Calculated properties

Formula  Space group  System  Method  Remark  Result
dehydrated a-SiO2 (strained, exposed Si sites, 1.4 free OH nm⁻²)  -  C atom (in CF2; bonded to 2 F, and to O and Si of the surface) of reacted CF2 (inserted into a surface Si-O bond), coverage 0.69 per nm²  PBEsol ΔSCF on r2SCAN+rVV10 geometries  not checked against measurements; one small patch, and a learned potential made the glass; the surface is metastable, as it has a lower form; other products may be lower  ΔEB(C 1s) relative to C bound to 2 F in CF2(g) -1.75 eV
surface-hydroxylated m-HfO2(-111) (2.3 OH_t and 2.3 OH_br per nm²)  -  C atom (bonded to 3 H and Si; one of 2 alike) of intact adsorbed SiMe2(NMe2)2, coverage 0.76 per nm²  r2SCAN ΔSCF on r2SCAN+rVV10 geometries  not checked against measurements  ΔBE(C 1s) relative to C bonded to 3 H and 1 Si in Me2Si(NMe2)2(g) -0.15 eV; initial-state contribution to the C 1s core-level shift relative to C bonded to 3 H and Si in gas-phase SiMe2(NMe2)2 0.78 eV; screening contribution to ΔBE(C 1s) relative to C bonded to 3 H and Si in gaseous (CH3)2Si[N(CH3)2]2 -0.93 eV
amorphous Al2O3 bearing 7.2 OH groups per square nanometer  -  C atom (bonded to 3 H and N; C-N 1.48 Å; one of 7 alike) of intact adsorbed Mo(NMe2)4, coverage 0.90 per nm²  r2SCAN ΔSCF on r2SCAN+rVV10 geometries  not checked against measurements; one small patch, and a learned potential made the glass; the surface is metastable, as it has a lower form; at best metastable, as a reacted form is lower  core-level C 1s binding-energy shift (relative to C bonded to 3 H and N in gaseous Mo(NMe2)4) 0.13 eV; initial-state part of the C 1s shift (relative to C bonded to 3 H and N in gaseous Mo(NMe2)4) 0.90 eV; final-state (screening) part of the C 1s shift (relative to C bonded to 3 H and N in gaseous Mo(NMe2)4) -0.77 eV
bare a-InGaZnO4 surface  -  C atom (in CH3; bonded to 3 H, and to In of the surface) of reacted AlMe3 (split into C2H6Al (on O and Zn) and CH3 (on In)), coverage 0.86 per nm²  r2SCAN ΔSCF on r2SCAN+rVV10 geometries  not checked against measurements; one small patch, and a learned potential made the glass; other products may be lower  C 1s core-electron binding energy shift (ΔCEBE) relative to C attached to 3 H and Al in an isolated Al(CH3)3 molecule 0.02 eV; C 1s BE shift (initial-state only, vs. C bound to 3 H and Al in Me3Al gas) 1.64 eV; final-state (screening) part of the C 1s shift (relative to C bonded to 3 H and Al in gaseous AlMe3) -1.62 eV
SiO2/4H-SiC stack with (0001) and (000-1) interfaces (model 2)  -  C atom (bonded to 1 H at 1.09 Å and 3 Si at 1.86 to 1.87 Å; 0.8 Å into the 4H-SiC from the interface at the C face (000-1) of 4H-SiC) in a stack  PBEsol ΔSCF on HSE06 geometries  atoms' shifts narrowly missed their lab check; one small model of the interface  C 1s binding energy shift relative to the average inside the 4H-SiC 0.21 eV; initial-state contribution to the C 1s core-level shift relative to the mean line inside the 4H-SiC -0.18 eV; total minus initial-state C 1s core-level shift (both relative to the mean line inside the 4H-SiC) 0.39 eV
Ru(0001), with a quarter layer of O in hcp hollows (2×2)  -  C atom (in C3H9Si; bonded to 3 H and Si; one of 3 alike) of reacted SiHMe3 (split into C3H9Si (on O) and H (on Ru)), coverage 0.99 per nm²  PBEsol ΔSCF on r2SCAN+rVV10 geometries  not checked against measurements; other products may be lower; the hole is probably overscreened in this small cell  core-level C 1s binding-energy shift (relative to C bonded to 3 H and Si in gaseous SiHMe3, after adding the adsorbate-free surface's work function) -0.58 eV
Ir(111) slab with a p(2×2) array of O adatoms in threefold fcc positions (¼ monolayer)  -  C atom (in C14H17Ru; bonded to 3 H and C) of the adsorbed product of the step Ru(EtCp)2 → C14H17Ru* + H* (Ru(EtCp)2 dissociates at a C-H bond of an ethyl's CH3), coverage 0.98 per nm²  PBEsol ΔSCF on r2SCAN+rVV10 geometries  not checked against measurements; the product may have lower forms  core-level C 1s binding-energy shift (relative to C bonded to 3 H and C in gaseous Ru(EtCp)2, after adding the adsorbate-free surface's work function) -0.32 eV
adsorbate-free Si(100) with buckled Si-Si dimers in a p(2×2) arrangement  -  C atom (bonded to 2 H and 2 C; 3.0 Å above the adsorbate-free surface's top heavy atom) of intact adsorbed BuSH, coverage 0.85 per nm²  PBEsol ΔSCF on r2SCAN+rVV10 geometries  not checked against measurements  core-level C 1s binding-energy shift (relative to C bonded to 2 H and 2 C in gaseous BuSH, 1.52 and 1.53 Å from its heavy neighbours) -0.28 eV
beta-Si3N4  P63/m  C on N's site next to Ti on Si's site, charge -1, on the N site with 3 Si at 1.73 to 1.74 Å, atom: C with 2 Si at 1.75 Å and 1 Ti at 1.86 Å, part of the defect  r2SCAN ΔSCF  such values missed their lab check  C 1s core-level shift with respect to C_Si in the 0 charge state -8.88 eV; initial-state C 1s binding-energy shift with respect to the C_Si defect with charge 0 -8.36 eV; core-hole screening contribution to the C 1s binding-energy shift with respect to substitutional C_Si with charge 0 -0.52 eV
4H-carborundum  -  C(Si)-Cl(C), 4H polytype, charge +1, on the C site with 4 Si at 1.88 to 1.90 Å and the Si site with 4 C at 1.88 to 1.89 Å, atom: C with 3 C at 1.61 to 1.62 Å, part of the defect  r2SCAN ΔSCF  such values missed their lab check  C 1s XPS chemical shift vs. the mean of all carbon sites in the defect-free crystal 1.52 eV; C 1s BE shift due to initial-state effects, relative to the pristine bulk value averaged over C sites 2.11 eV; ΔEB(C 1s) due to final-state effects (vs. site-averaged C in the pristine host) -0.59 eV
bare Mo(110)  -  C atom (in C8H24N4Ta; bonded to 3 H and N; one of 8 alike) of reacted Ta(NMe2)5 (split into C8H24N4Ta (on Mo) and C2H6N (on Mo)), coverage 0.89 per nm²  PBEsol ΔSCF on r2SCAN+rVV10 geometries  not checked against measurements; other products may be lower; the hole is probably overscreened in this small cell; a charge-transfer final state, so the main line may lie higher  C 1s binding energy plus the adsorbate-free surface's work function, minus the 1s binding energy of C bonded to 3 H and N in gas-phase Ta(NMe2)5 -0.11 eV
pristine Cu(111)  -  C atom (bonded to N and 2 C; C-N 1.37 Å, C-C 1.40 to 1.41 Å) of intact adsorbed benzotriazole, coverage 1.14 per nm²  PBEsol ΔSCF on r2SCAN+rVV10 geometries  not checked against measurements  core-level C 1s binding-energy shift (relative to C bonded to N and 2 C in gaseous benzotriazole, 1.38, 1.40 and 1.41 Å from its heavy neighbours, after adding the adsorbate-free surface's work function) -0.54 eV
distorted, bare (100) slab of cubic TaN  -  C atom (in C3H9Si; bonded to 3 H and Si; one of 3 alike) of reacted SiHMe3 (split into C3H9Si (on N) and H (on Ta)), coverage 0.65 per nm²  RPBE ΔSCF on r2SCAN+rVV10 geometries  not checked against measurements; the thin slab distorts; the surface is metastable, as it has a lower form; the slab is probably too thin, so it may be 0.4 eV off; other products may be lower  core-level C 1s binding-energy shift (relative to C bonded to 3 H and Si in gaseous SiHMe3, after adding the adsorbate-free surface's work function) -1.71 eV
TiN(100) (clean surface)  -  C atom (bonded to 2 H and 2 C; one of 2 alike) of intact adsorbed (benzene)(1,3-cyclohexadiene)ruthenium, coverage 0.86 per nm²  RPBE ΔSCF on r2SCAN+rVV10 geometries  not checked against measurements; partly dissociated, with a bond stretched by over 18%; the hole is probably overscreened in this small cell; a charge-transfer final state, so the main line may lie higher  core-level C 1s binding-energy shift (relative to C bonded to 2 H and 2 C in gaseous Ru(C6H6)(chd), after adding the adsorbate-free surface's work function) -1.42 eV
α-germanium  -  C(i), at the measured lattice, charge 0, atom: C with 3 Ge at 1.85 to 1.92 Å, part of the defect  r2SCAN ΔSCF  such values missed their lab check; the ground state's spin is unsure; one k-point can split like atoms by about 0.3 eV  C 1s core-level shift with respect to C_Ge in the 0 charge state -2.13 eV; initial-state C 1s binding-energy shift with respect to the C_Ge defect with charge 0 -2.18 eV; core-hole screening contribution to the C 1s binding-energy shift with respect to substitutional C_Ge with charge 0 0.05 eV